{"compound": "lanthanum cobalt phosphide (LaCo3P2)", "space_group": "Pmmn, no. 59", "method": "r2SCAN meta-GGA", "electrons per atom (filled shells, P 3p)": 3.7, "band centre from the Fermi level (filled shells, P 3p) [eV]": -4.71}